With HSE (32% exact exchange), we obtain for Al40Ga6In2N48:Se a ΔE_mix (unstrained binary reference) of 30 meV per cation.

With HSE (32% exact exchange), we obtain for strained Al33Ga13B2N48:C with ε = −2% a ΔE_mix (unstrained binary reference) of 124 meV per cation.

With HSE (32% exact exchange), we obtain for strained Al39Ga9N48:Se with ε = −2% a ΔE_mix (unstrained binary reference) of 48 meV per cation.

Calculations on Se in Al12Ga36N48 at +1% strain with HSE (32% exact exchange) yield a ΔE_mix (unstrained binary reference) of 2 meV per cation.

With HSE (32% exact exchange), we obtain for strained Al30Ga16B2N48:S with ε = −1% a ΔE_mix (unstrained binary reference) of 99 meV per cation.

Calculations on strained Al17Ga29B2N48:C with ε = −0.85% with HSE (32% exact exchange) yield a ΔE_mix (unstrained binary reference) of 89 meV per cation.

Calculations on strained Al36Ga12N48:Sn with ε = −2% with HSE (32% exact exchange) yield a ΔE_mix (unstrained binary reference) of 50 meV per cation.

With HSE (32% exact exchange), we obtain for strained Al40Ga8N48:C with ε = −1% a ΔE_mix (unstrained binary reference) of 20 meV per cation.

With HSE (32% exact exchange), we obtain for strained Al48N48:Se with ε = +1.5% a ΔE_mix (unstrained binary reference) of 2 meV per cation.

Calculations on strained Al28Ga20N48:Sn with ε = +2% with HSE (32% exact exchange) yield a ΔE_mix (unstrained binary reference) of 17 meV per cation.

With HSE (32% exact exchange), we obtain for strained Al38Ga10N48:S with ε = −1% a ΔE_mix (unstrained binary reference) of 21 meV per cation.

Calculations on strained Al16Ga32N48:C with ε = −0.5% with HSE (32% exact exchange) yield a ΔE_mix (unstrained binary reference) of 15 meV per cation.

With HSE (32% exact exchange), we obtain for Ge in Al18Ga30N48 a ΔE_mix (unstrained binary reference) of 9 meV per cation.

Calculations on strained Al24Ga24N48:Sn with ε = −1% with HSE (32% exact exchange) yield a ΔE_mix (unstrained binary reference) of 27 meV per cation.

Calculations on C in Al46In2N48 at +2% strain with HSE (32% exact exchange) yield a ΔE_mix (unstrained binary reference) of 35 meV per cation.

Calculations on S in Al41Ga7N48 at −1% strain with HSE (32% exact exchange) yield a ΔE_mix (unstrained binary reference) of 19 meV per cation.

With HSE (32% exact exchange), we obtain for Sn in Al11Ga36In1N48 a ΔE_mix (unstrained binary reference) of 14 meV per cation.

With HSE (32% exact exchange), we obtain for strained Al18Ga28In2N48:Sn with ε = −2% a ΔE_mix (unstrained binary reference) of 75 meV per cation.

Calculations on Al21Ga22In2B3N48:C with HSE (32% exact exchange) yield a ΔE_mix (unstrained binary reference) of 149 meV per cation.

With HSE (32% exact exchange), we obtain for strained Al20Ga26B2N48:Ge with ε = −1.5% a ΔE_mix (unstrained binary reference) of 111 meV per cation.

Calculations on strained Al43Ga5N48:Si with ε = +1.5% with HSE (32% exact exchange) yield a ΔE_mix (unstrained binary reference) of 6 meV per cation.

With HSE (32% exact exchange), we obtain for strained Al12Ga33In3N48:C with ε = −0.45% a ΔE_mix (unstrained binary reference) of 40 meV per cation.

With HSE (32% exact exchange), we obtain for Al44Ga4N48:Se a ΔE_mix (unstrained binary reference) of 3 meV per cation.

With HSE (32% exact exchange), we obtain for Sn in Al36Ga6In6N48 a ΔE_mix (unstrained binary reference) of 71 meV per cation.